compound & symmetry & system & functional & remark & result & measured \\
\hline
perovskite KMgF$_{3}$ & Pm$\bar{3}$m & pressure: 3 GPa & GGA-PBEsol & doubtful & m$_{h}$* (harmonic average over directions) 2.363 m₀ & - \\
calcite-type ScBO$_{3}$ & - & - & GGA-PBE & - & m$_{h}$* (harmonic average over directions) 1.716 m₀ & - \\
c-BN & - & +1% biaxial strain parallel to (111) & non-SCC DFTB (tight binding) & - & m$_{h}$* (harmonic average over directions) 0.641 m₀; strain energy 2.774 meV atom⁻¹; direction-averaged in-plane stress σ$_{ip}$ (positive for tension) 6.816 GPa & - \\
calcite CaCO$_{3}$ & R$\bar{3}$c & - & MS2 & - & m$_{h}$* (harmonic average over directions) 2.713 m₀ & - \\
Mg$_{3}$ZnF$_{8}$ & Immm & - & GGA-PBEsol & doubtful & m$_{h}$* (harmonic average over directions) 2.088 m₀ & - \\
CaAl$_{2}$S$_{4}$ & I$\bar{4}$ & - & PW91 & doubtful & m$_{h}$* (harmonic average over directions) 1.374 m₀ & - \\
zinc blende AlP & - & under biaxial strain of +1% in the (001) plane, other dimensions fixed & PBE+D3 & - & m$_{h}$* (harmonic average over directions) 0.346 m₀; strain energy 2.397 meV atom⁻¹; direction-averaged in-plane stress σ$_{ip}$ (positive for tension) 1.839 GPa & - \\
vacancy-ordered double perovskite Cs2SnCl6 & Fm-3m & -0.5% biaxial strain in the (001) plane & AM05 & doubtful & m$_{h}$* (harmonic average over directions) 2.053 m₀ & - \\
BAlN$_{2}$ & R$\bar{3}$m & - & DFT-LDA & - & m$_{h}$* (harmonic average over directions) 0.685 m₀ & - \\
GaP & - & +2.4% biaxial strain parallel to (001) & DFT-LDA & - & m$_{h}$* (harmonic average over directions) 0.176 m₀ & unstrained GaP (sphalerite, F-43m): hole mass 0.67 m_e \\
LiPN$_{2}$ & I$\bar{4}$2d & - & AM05 & - & m$_{h}$* (harmonic average over directions) 1.215 m₀ & - \\
AlB$_{2}$N$_{2}$P & I$\bar{4}$m2 & - & r²SCAN & - & m$_{h}$* (harmonic average over directions) 0.393 m₀ & - \\
B$_{2}$NP & P$\bar{4}$m2 & -1.5% biaxial strain parallel to (001) & MS2 & - & m$_{h}$* (harmonic average over directions) 0.340 m₀ & - \\
ScInN$_{2}$ & R3m & - & GGA-PBEsol & doubtful & m$_{h}$* (harmonic average over directions) 0.939 m₀ & - \\
ZnSe & - & - & GGA-PBEsol & - & m$_{h}$* (harmonic average over directions) 0.217 m₀ & hole mass 0.6 m_e (density-of-states) \\
antifluorite Na2Se & Fm-3m & at 3 GPa & PBEsol+SOC & - & m$_{h}$* (harmonic average over directions) 0.709 m₀ & - \\